Computed values

| Compound | Symmetry | System | Functional | Remark | Result |
|---|---|---|---|---|---|
| stannite SnZnAg$_2$S$_4$ | - | at 6 gigapascals | PBEsol | - | computed bandgap energy 0.26 eV |
| trigonal SnSi$_3$CGe$_3$ | No. 156 | - | HSE06 | - | density of states within about 0.2 eV of the Fermi energy 0.016 states/eV per atom |
| orthorhombic SnAg$_2$Pd$_3$ | No. 65 | - | revTPSS | doubtful: it includes the strain energy of another functional's geometry | enthalpy of formation -0.33 eV per atom |
| NbCo5 | Cmmm | spins alternating (100) planes | MS-PBEl | - | computed bandgap energy 0.00 eV |